r²SCAN and r²SCAN+rVV10 gives C11H10Cl2N4OZn (Fdd2) a low-frequency dielectric constant of 4. DFT-r2SCAN predicts that tetragonal Cd4BeS5 (I-4) has a max. EO coefficient r_ij of 3.03 pm/V, a (n³r)_max of 38.6 pm/V and a maximum electro-optic figure of merit n³r/ε (ε along the field) of 4.23 pm/V. r²SCAN+U and HSE06 gives monoclinic TiV3O8 (Cc) a position of the strongest infrared absorption band of 515 cm-1, an absolute infrared intensity of the most intense band of 4377 km/mol, an infrared intensity sum of 19074 km/mol and a highest polar longitudinal optical phonon frequency of 984 cm-1. r²SCAN+rVV10 predicts that orthorhombic CoFeS2 (Aem2) (for T = 600 K) has a κ_L along a of 5.2 W/m·K, a b-direction phonon thermal conductivity k_ph of 5.1 W/m·K and a c-axis lattice thermal conductivity of 1.1 W/m·K. DFT-r2SCAN predicts that monoclinic ordered Sr0.5Ca0.5O2 (C2) has a percentage change in lattice constant a for a volume change of 1% of 0.16, a percent change in lattice parameter b per 1% change in volume of 0.47 and a percent c-axis strain at 1% volumetric strain of 0.26. r²SCAN+rVV10 predicts that Ba4CaS5 (R-3m) (remark: without LO-TO splitting) has a highest Γ-point phonon frequency of 279 cm-1. DFT-r2SCAN gives NaTl3Cu4Te2O12 (C2/m) (at 300 K) a cubic anharmonicity of the forces at classical thermal amplitudes as a percentage of the harmonic term of 16, a percent 4-phonon contribution to τ⁻¹ of heat-carrying phonons of 22 and a Wigner coherence term as a percentage of total κ_L of 42. HSE06+SOC predicts that p-type conduction in monoclinic Li4Sr3Ge2N6 (C2/m) has a thermoelectric power (TEP) at room temperature with doping of 1e+18 per cubic centimetre of 601 uV/K, a thermoelectric power (TEP) at room temperature with doping of 1e+19 per cubic centimetre of 403 uV/K, a thermoelectric power (TEP) at room temperature with doping of 1e+20 per cubic centimetre of 208 uV/K and a thermoelectric power (TEP) at room temperature with doping of 1e+21 per cubic centimetre of 55 uV/K. DFT-r2SCAN gives AlB2-type niobium diboride (P6/mmm) a ħω_p of 8.7 eV, a square root of the mean-square Fermi velocity of 0.89 ×10⁶ m/s, an electron–phonon coupling-weighted log-average phonon energy ħω_log of 30 meV, a λ-weighted rms phonon frequency √⟨ω²⟩ of 44 meV, a λ⟨ω²⟩ of 1500 meV² and an energy below which phonons contribute 50% of the EPC constant λ of 25 meV. DFT-r2SCAN predicts that trigonal Ba2MgF6 (P-3m1) has a root-mean-square displacement of Ba along one axis at 298 K of 0.087 Å, a root-mean-square displacement of Mg along one axis at 298 K of 0.083 Å and a root-mean-square displacement of F along one axis at 298 K of 0.112 Å. r²SCAN+SOC gives p-type conduction in trigonal RbLiCrO4 (P31c) a thermoelectric power (TEP) at room temperature with doping of 1e+18 per cubic centimetre of 754 uV/K, a thermoelectric power (TEP) at room temperature with doping of 1e+19 per cubic centimetre of 556 uV/K, a thermoelectric power (TEP) at room temperature with doping of 1e+20 per cubic centimetre of 360 uV/K and a thermoelectric power (TEP) at room temperature with doping of 1e+21 per cubic centimetre of 179 uV/K. r²SCAN+rVV10 gives AgCuHgSnTe4 (I-4) a root-mean-square displacement of Ag along one axis at 298 K of 0.177 Å, a root-mean-square displacement of Cu along one axis at 298 K of 0.151 Å, a root-mean-square displacement of Hg along one axis at 298 K of 0.173 Å, a root-mean-square displacement of Sn along one axis at 298 K of 0.121 Å and a root-mean-square displacement of Te along one axis at 298 K of 0.131 Å.